Computed values

formula & functional & remark & radius of the largest interstitial hole, to the nearest nucleus [Å] \\
\hline
the Σ21 (111) twist grain boundary in fcc Rh & r2SCAN meta-GGA & - & 1.90 \\
the asymmetric 45.0° grain boundary (4 -4 1)/(-1 -14 10) (Σ99) in fcc Cu & r2SCAN meta-GGA & - & 2.02 \\
Σ9 [1$\bar{1}$0] (771)/($\bar{5}$$\bar{5}$7) ATGB in fcc Al & r2SCAN meta-GGA & - & 2.19 \\
(50$\bar{5}$1)/(50$\bar{5}$1) symmetric tilt interface with common [1$\bar{2}$10] axis between two grains of hcp Ru & r2SCAN meta-GGA & - & 2.18 \\
Σ17 (530) symmetric grain boundary with tilt axis [001] in fcc-Ir & r2SCAN meta-GGA & - & 2.20 \\
symmetric tilt grain boundary on the (109) plane about the [010] axis in MoSi$_2$ (C11b structure) & r2SCAN meta-GGA & - & 2.10 \\
Σ25 (710)[001] symmetric tilt grain boundary in β-Sn & r2SCAN meta-GGA & r2SCAN puts another bulk phase lower; a lower structure may exist; may depend on the cell's size; the boundary is a wide layer & 2.72 \\
Σ27 (552)[1-10] symmetric tilt grain boundary in bcc Mo & r2SCAN meta-GGA & - & 2.10 \\